DFT results

CF4 adsorbed on hydroxylated monoclinic HfO2(-111), with 2.3 terminal OH, 2.3 bridging OH and 2.3 H2O per nm², coverage 0.76 per nm², intact
functional: r2SCAN+rVV10
shortest bond length between an F atom of the adsorbate and an Hf atom of the surface: 2.82 Å
largest adsorption-induced change in C-F bond length: 0.024 Å